DFT results

We ran r2SCAN meta-GGA on orthorhombic Y3Ni3In (space group Cmcm) and found that its Y 4d orbital occupancy per atom is 2.1, its Y 4d-band center vs. E_F (occupied states) is -2.03 eV, its Ni 3d orbital occupancy per atom is 8.9, its Ni 3d-band center vs. E_F (occupied states) is -1.90 eV, its In 5s orbital occupancy per atom is 1.2 and its In 5s-band center vs. E_F (occupied states) is -6.26 eV.
When orthorhombic AgMoO2(AsO4) (space group P2_12_12_1) is calculated with r2SCAN meta-GGA, the As 4p orbital occupancy per atom is 1.1, the As 4p-band center vs. VBM (occupied states) is -5.40 eV, the O 2p orbital occupancy per atom is 4.8 and the O 2p-band center vs. VBM (occupied states) is -3.12 eV.